Crystal & Symmetry & System & Theory & Remark & Mean electron effective mass [electron masses] \\
\hline
double perovskite Ba$_2$MgTeO$_6$ & - & - & LDA (VWN) & - & 0.34 \\
Na$_5$F$_3$Cl$_2$ & R$\bar{3}$m & P = 3 GPa & DFT-r2SCAN & - & 0.53 \\
Ti$_3$HfO$_8$ & Cmmm & (100) plane strained biaxially by -3% & optB88-vdW & - & 0.78 \\
B$_4$N$_3$P & R$\bar{3}$m & +1.5% shear deformation between [1$\bar{1}$00] and [11$\bar{2}$0] & GLLB-SC & - & 0.81 \\
Hf2ZrO6 & P-3m1 & - & PW91 & - & 1.03 \\
Al$_4$P$_3$As & Amm2 & - & DFT-PBE & - & 0.31 \\
SnGe$_3$Se$_4$ & - & 2D sheet, biaxially strained in plane by -0.8% & rSCAN & doubtful: it relaxed to a cell whose proportions differ from the given one's by over 8% & 0.44 \\
Zr$_2$BaSrO$_6$ & Pmm2 & - & DFT-PBEsol & - & 0.56 \\